{"compound": "beta-gallia", "space_group": "No. 12", "system": "nearest-neighbor Oᵢ–Oᵢ pair, charge -1, spin 1/2, about Ci symmetry, nucleus: O with 1 O at 1.30 Å and 1 Ga at 1.97 Å, part of the defect and with the most spin, mean of 2 alike", "method": "HSE", "remark": "this charge is never the stable one", "oxygen-17 hyperfine interaction tensor eigenvalue closest to zero [MHz]": 37.6, "oxygen-17 hyperfine interaction tensor eigenvalue with the middle absolute value [MHz]": 41.1, "¹⁷O principal hyperfine coupling constant (largest in magnitude) [MHz]": -207, "core-polarization contribution to the ¹⁷O isotropic hyperfine coupling constant [MHz]": 67.4}
{"compound": "α-quartz silicon dioxide", "space_group": "No. 154", "system": "nearest-neighbor As_Si–P_Si pair, charge -1, spin 1/2, about C1 symmetry, nucleus: O with 1 P at 1.45 Å, 2.76 Å from the atom with the most spin", "method": "HSE", "remark": "this charge is never the stable one", "oxygen-17 hyperfine interaction tensor eigenvalue closest to zero [MHz]": -47.4, "oxygen-17 hyperfine interaction tensor eigenvalue with the middle absolute value [MHz]": -47.5, "¹⁷O principal hyperfine coupling constant (largest in magnitude) [MHz]": -56.4, "core-polarization contribution to the ¹⁷O isotropic hyperfine coupling constant [MHz]": 1.45}
{"compound": "monoclinic hafnium dioxide", "space_group": "No. 14", "system": "Auᵢ, charge +2, spin 1/2, about Ci symmetry, nucleus: O with 1 Au at 2.10 Å and 3 Hf at 2.18 to 2.21 Å, 2.1 Å from the atom with the most spin, mean of 2 alike", "method": "HSE", "remark": "this charge is never the stable one", "oxygen-17 hyperfine interaction tensor eigenvalue closest to zero [MHz]": -26.1, "oxygen-17 hyperfine interaction tensor eigenvalue with the middle absolute value [MHz]": -26.3, "¹⁷O principal hyperfine coupling constant (largest in magnitude) [MHz]": -99.1, "core-polarization contribution to the ¹⁷O isotropic hyperfine coupling constant [MHz]": 20.3}
{"compound": "rutile stannic oxide", "system": "nearest-neighbor N_O–V_O pair, charge +2, spin 1/2, about C2v symmetry, nucleus: O with 3 Sn at 2.04 to 2.07 Å, 3.45 Å from the atom with the most spin, mean of 2 alike", "method": "HSE", "oxygen-17 hyperfine interaction tensor eigenvalue closest to zero [MHz]": 0.92, "oxygen-17 hyperfine interaction tensor eigenvalue with the middle absolute value [MHz]": 1.02, "¹⁷O principal hyperfine coupling constant (largest in magnitude) [MHz]": -1.22, "core-polarization contribution to the ¹⁷O isotropic hyperfine coupling constant [MHz]": 0.36}